compound & space group & method & cell volume per atom [A^3/atom] \\
\hline
KAgF$_{2}$ & #166 & r²SCAN & 16.6 \\